Computed values

Task: estimate the PBE0 result for Rb2KNaAu4Se2S2 (Imm2) (remark: doubtful: the cell and its end members may not have kept one structure).
Answer: mixing energy relative to RbKAu2SeS and RbNaAu2SeS in the Amm2 structure 3.709 meV/atom